Computed values

Within SCAN, β-As2Te3 is found to have a theoretical largest eigenvalue gap in the neighborhood of the Fermi level of 0.240 eV and a theoretical gap between the highest occupied and lowest unoccupied levels of 0.240 eV. As measured, As2Te3 (C2/m) has a band gap of 1.0 eV (298 K).